Simulation summary

When rhombohedral Al₅B₂P₂As₅ (space group R3m, no. 160) is calculated with GGA-PBEsol, the hole effective mass (harmonic mean over directions) is 0.290 m₀. When tetragonal MgCu₂GeSe₄ (space group I4̄2m, no. 121) is calculated with r²SCAN, the hole effective mass (harmonic mean over directions) is 0.256 m₀. When TiGeO4 (space group I-4m2) (+2.4% biaxial strain in the (001) plane, other dimensions held) is calculated with r²SCAN, the hole effective mass (harmonic mean over directions) is 1.940 m₀. We ran r²SCAN on ZnBi2ZrO6 (space group R3) and found that its hole effective mass (harmonic mean over directions) is 1.541 m₀. We ran r²SCAN on CaMo2O4 (space group I41/amd) and found that its hole effective mass (harmonic mean over directions) is 0.853 m₀ and its highest spin magnetic moment among all atomic sites is 1.676 μ_B. When triclinic Sc₂BiSb₅S₁₂ (space group P1, no. 1) is calculated with r²SCAN (remark: doubtful), the hole effective mass (harmonic mean over directions) is 0.846 m₀. When trigonal Mg₂SrO₃ (space group P3̄m1, no. 164) is calculated with LDA, the hole effective mass (harmonic mean over directions) is 0.824 m₀, the GH is 82.89 GPa, the Young's modulus (Voigt–Reuss–Hill average) is 206.9 GPa, the elastic tensor component C11 is 227.7 GPa and the elastic tensor component C12 is 91.97 GPa. When orthorhombic ordered W₀.₅Mo₀.₅S₀.₅Se₁.₅ (space group Pmn2₁, no. 31) is calculated with LDA, the hole effective mass (harmonic mean over directions) is 0.828 m₀. When monoclinic Sr₂Ca₄TeS₅ (space group C2, no. 5) is calculated with rev-vdW-DF2, the hole effective mass (harmonic mean over directions) is 0.511 m₀. When rhombohedral BaSr₂Ga₄O₉ (space group R32, no. 155) is calculated with HLE17, the hole effective mass (harmonic mean over directions) is 2.150 m₀. We ran LDA on trigonal AlSbSiSe (space group P3m1, no. 156) and found that its hole effective mass (harmonic mean over directions) is 0.315 m₀. We ran TASK on monoclinic GeSi₃C₃Sn (space group Cm, no. 8) and found that its hole effective mass (harmonic mean over directions) is 0.308 m₀. When BaSrNF (space group R3m) is calculated with r²SCAN (remark: doubtful), the hole effective mass (harmonic mean over directions) is 5.520 m₀. When tetragonal TiSiC₂ (space group P4̄m2, no. 115) is calculated with LDA (remark: doubtful: the gap is so narrow that the bands may be inverted), the hole effective mass (harmonic mean over directions) is 0.756 m₀. When Sn3SSe5 (space group P3m1) is calculated with optB88-vdW, the hole effective mass (harmonic mean over directions) is 0.690 m₀. We ran r2SCAN+D4 on rhombohedral ordered MgS₀.₂Te₀.₈ (space group R3m, no. 160) and found that its hole effective mass (harmonic mean over directions) is 0.546 m₀. We ran HLE16 on tetragonal Ba₂SrHf₂O₇ (space group I4/mmm, no. 139) (remark: doubtful) and found that its hole effective mass (harmonic mean over directions) is 1.984 m₀. We ran HSE06 on monoclinic Ca₂AgAuO₄ (space group C2/m, no. 12) (remark: doubtful) and found that its hole effective mass (harmonic mean over directions) is 0.868 m₀. When monoclinic YGa₂AlN₄ (space group Pm, no. 6) is calculated with GGA-PBEsol, the hole effective mass (harmonic mean over directions) is 1.734 m₀, the GH is 63.02 GPa, the Young's modulus (Voigt–Reuss–Hill average) is 167.1 GPa, the VRH Poisson's ratio is 0.326 and the polycrystalline P-wave velocity is 6.894 km s⁻¹. When Zn4Hg2Se2TeS3 (space group C2) is calculated with r²SCAN, the hole effective mass (harmonic mean over directions) is 0.241 m₀, the GH is 23.18 GPa, the Young's modulus (Voigt–Reuss–Hill average) is 61.79 GPa, the VRH Poisson's ratio is 0.333 and the polycrystalline P-wave velocity is 3.926 km s⁻¹. We ran GGA-PBEsol on NaK2F3 (space group I4/mmm) (remark: doubtful) and found that its hole effective mass (harmonic mean over directions) is 3.573 m₀. When monoclinic PbZn₃TeS₃ (space group Pm, no. 6) is calculated with r2SCAN+SOC, the hole effective mass (harmonic mean over directions) is 0.696 m₀. When triclinic InBi₂AsTa₄O₁₆ (space group P1, no. 1) is calculated with r²SCAN (remark: doubtful), the hole effective mass (harmonic mean over directions) is 3.501 m₀. When monoclinic ordered Rb₂Sn₁.₅Ge₀.₅SbBi (space group Cm, no. 8) is calculated with HISS, the hole effective mass (harmonic mean over directions) is 0.275 m₀ and the energy relative to the composition-weighted average of Rb₂Sn₂SbBi and Rb₂Ge₂SbBi in their P3m1 forms is 9.660 meV per atom. When tetragonal ordered Ba₀.₅Sr₀.₅Au₂O₂ (space group I4̄m2, no. 119) is calculated with GGA-PBEsol, the hole effective mass (harmonic mean over directions) is 0.312 m₀ and the highest zone-center phonon frequency of the computed cell is 549.7 1/cm. When rhombohedral Ge₅HfN₈ (space group R3̄m, no. 166) is calculated with GGA-PBEsol, the hole effective mass (harmonic mean over directions) is 0.393 m₀, the GH is 136.1 GPa, the Young's modulus (Voigt–Reuss–Hill average) is 336.8 GPa, the elastic tensor component C11 is 433.6 GPa and the elastic tensor component C12 is 129.1 GPa. When rhombohedral SnHg₃ZnS₅ (space group R3m, no. 160) is calculated with GGA-PBEsol, the hole effective mass (harmonic mean over directions) is 0.175 m₀. We ran EV93 on Al3AsSb2 (space group P3m1) and found that its hole effective mass (harmonic mean over directions) is 0.222 m₀. When Ti2Rh2BiAs (space group P-4m2) is calculated with GGA-PBEsol, the hole effective mass (harmonic mean over directions) is 0.597 m₀, the GH is 51.76 GPa, the Young's modulus (Voigt–Reuss–Hill average) is 139.6 GPa, the elastic tensor component C11 is 227.6 GPa and the elastic tensor component C12 is 109.5 GPa. When monoclinic Li₂YSbSe₄ (space group P2/m, no. 10) is calculated with GGA-PBEsol, the hole effective mass (harmonic mean over directions) is 0.265 m₀, the GH is 26.66 GPa, the Young's modulus (Voigt–Reuss–Hill average) is 66.55 GPa, the highest zone-center phonon frequency of the computed cell is 257.8 1/cm, the VRH Poisson's ratio is 0.248 and the polycrystalline P-wave velocity is 3.983 km s⁻¹. We ran r²SCAN on CdGa4P4Se (space group R3m) and found that its hole effective mass (harmonic mean over directions) is 0.256 m₀. We ran r²SCAN on trigonal Na₃Nb₂BiO₉ (space group P3̄m1, no. 164) (remark: doubtful) and found that its hole effective mass (harmonic mean over directions) is 1.536 m₀.